{"formula": "α-cristobalite SiO2(101) with 4.9 single silanols per nm²", "case": "reaction O-H* + WF6 → O-WF5* + HF (first ligand exchange), 1.63 nm² cell", "xc": "RPBE//r2SCAN+rVV10", "remark": "not checked against measurements", "E_ads before reaction (negative = bound) [eV]": 0.21, "reaction energy from separated reactants to separated products [eV]": 0.13, "overall reaction energy at the best site found, separated reactants to separated products [eV]": 0.11, "energy of the adsorbed products relative to the separated reactants, before desorption [eV]": 0.64, "desorption energy of the gas-phase product [eV]": -0.50}
{"formula": "amorphous InGaZnO4", "case": "Zn atom (bonded to 4 O; 3.94 Å from the defect) at interstitial H (charge +1; as a hydroxyl; nearest metals Zn at 2.2 Å, Ga at 2.4 Å, In at 2.7 Å, Ga at 2.8 Å and In at 2.9 Å)", "xc": "HSE06 on r2SCAN geometries", "remark": "such values missed their lab check; a learned potential made the glass", "⁶⁷Zn quadrupolar coupling constant C_Q [MHz]": -13.9}
{"formula": "Mo (110), bare", "case": "reaction OctPO3H2 → C8H18O3P* + H* (by O-H scission; OctPO3H2 = octylphosphonic acid), 1.54 nm² cell", "xc": "optB88-vdW//r2SCAN+rVV10", "remark": "r2SCAN+rVV10 missed its lab check on barriers; crowded by its periodic images", "reaction barrier from the adsorbed state [eV]": 0.16, "transition-state energy referenced to the reactants at infinite separation [eV]": -2.13}
{"formula": "Si(111) with one H on each top Si atom", "case": "etch step (*Si)Ge(OH)3 → *Si(OH) + Ge(OH)2(g) (Ge(OH)2 leaving), 1.15 nm² cell", "xc": "ωB97M-V//r2SCAN+rVV10 with a CCSD(T) cluster correction", "remark": "not checked against measurements", "reaction energy with the adsorbed products as the final state [eV]": 0.08}
{"formula": "adsorbate-free monoclinic HfO2(-111) surface", "case": "ordered monolayer of the carboxylic acid C12H24O2 (R-COOH → RCOO* + H*, R = undecyl, H* on a surface anion), 4.58 molecules per nm², 2 per cell", "xc": "rev-vdW-DF2", "remark": "not checked against measurements", "grafting energy per molecule from the vapour onto the ungrafted surface (favourable when negative) [eV]": -2.86, "monolayer formation energy per unit area from the uncoated surface and the gas (negative if favourable) [eV/nm²]": -13.1}
{"formula": "OSiO on Ru/Si-terminated RuSi(110) (CsCl prototype)", "xc": "rev-vdW-DF2", "remark": "the surface itself rearranges; a pose that displaces a surface atom is lower", "shortest O–Si bond length between adsorbate and surface [angstrom]": 1.77, "shortest Si–Ru bond length between adsorbate and surface [angstrom]": 2.36, "shortest silicon-silicon bond from adsorbate to surface [angstrom]": 2.49, "d(O–Si) in the adsorbate [angstrom]": 1.65}
{"formula": "aluminum nitride", "case": "pair made of substitutional B on the Al site and an Al monovacancy, charge -2, spin 1/2, about C1 symmetry, nucleus: Al with 4 N at 1.87 to 1.95 Å, 1.95 Å from the atom with the most spin", "xc": "DD-PBE0 on HSE06 geometries", "²⁷Al CQ [MHz]": 6.12, "local spin population from Voronoi analysis [electrons]": 0.002}
{"formula": "reaction Hf(CH3)2(Cp)* → Hf(CH3)(Cp)* + CH3* on Si-terminated HfSi(210) (axes b < c < a)", "xc": "RPBE//rev-vdW-DF2", "forward activation barrier from the adsorbed reactant [eV]": 0.86}